Computed values

1. Yb3Os2O10 in C2/m: HSE06 hybrid DFT calculated electronic band gap 1.01 eV
2. tetragonal Mn6NiRh in P4/mmm: r2SCAN meta-GGA real dielectric function ε_1(633 nm) 6.2, Im(ε) at 633 nm 34
3. NbNi6Ge in P-6m2: r2SCAN meta-GGA ρλ figure of merit along the worst transport axis 39.0 ×10⁻¹⁶ Ω m²
4. orthorhombic NpCl3 in Cmcm: r2SCAN+rVV10 effective mass of electrons along the crystallographic c axis 33 m_e
5. rhombohedral Tl4Y3UTe8 in R-3m: r2SCAN+rVV10 nearest-neighbour Y–Te distance 3.10 Å, nearest-neighbour U–Te distance 3.15 Å, nearest-neighbour Tl–Te distance 3.40 Å
6. K2BaZn3F12 in R-3m: r2SCAN meta-GGA g(E_F) 0.20 per eV per atom
7. monoclinic Bi3AsTe2 in C2/c: r2SCAN+rVV10 volume 30.8 Å³/atom
8. CsZn2AsH2 in Cmcm: r2SCAN meta-GGA m_h* (∥ a) 0.56 m_e, c-axis hole mass m_h,c 2.0 m_e, effective mass of holes in the b direction 27 m_e
9. orthorhombic CsBe2PH2 in Cmcm: r2SCAN meta-GGA electron effective mass m_n* (density of states) 0.54 m_e, conduction-band effective DOS at 300 K 9.9e+18 cm^-3, E_CB2 − E_CB1 0.82 eV, hole mass 1.5 m_e, density-of-states mass m_d* for holes 2.7 m_e, VB effective density of states at 300 K 1.1e+20 cm^-3
10. tetragonal Sc2InSn2 in P4/mbm: r2SCAN meta-GGA crystal density 6.15 g/cc
11. rhombohedral ErHCl in R-3m: r2SCAN+rVV10 spectral reflectance R(λ) at 450 nm 27 %, spectral reflectance R(λ) at 550 nm 33 %, spectral reflectance R(λ) at 633 nm 27 %, spectral reflectance R(λ) at 650 nm 26 %
12. monoclinic Sr2NiPtO6 in P21/c: r2SCAN+U ΔH_f -1.80 eV per atom
13. orthorhombic La4In3Sn in Pmm2: r2SCAN meta-GGA (remark: metallic, and in good metals electrons carry most of the heat) B/G 1.89, longitudinal sound velocity 3.69 km/s, v_t 2.06 km/s, average sound velocity 2.29 km/s, θ_Debye 213 K, minimum lattice contribution to the thermal conductivity 0.42 W/(m·K)
14. trigonal LaScPd2Sn2 in P-3m1: r2SCAN meta-GGA intraband plasma frequency 3.87 eV, RMS Fermi velocity 6.08 ×10⁵ m/s, ρ_0λ product 20.5 ×10⁻¹⁶ Ω m², minimum plasma frequency 3.62 eV, ħω_p (max) 3.99 eV, ρ_0λ along the best axis 19.9 ×10⁻¹⁶ Ω m²
15. tetragonal ZrP2S8 in P-4n2: r2SCAN+rVV10 volume 25.3 Å³/atom
16. rhombohedral EuPuF6 in R-3m: r2SCAN+U imaginary dielectric function ε_2 (interband only) at 0.5 eV 0.24, imaginary dielectric function ε_2 (interband only) at 0.75 eV 0.15, imaginary dielectric function ε_2 (interband only) at 1 eV 0.02, imaginary dielectric function ε_2 (interband only) at 1.25 eV 0.08, imaginary dielectric function ε_2 (interband only) at 1.5 eV 0.05, imaginary dielectric function ε_2 (interband only) at 2 eV 0.14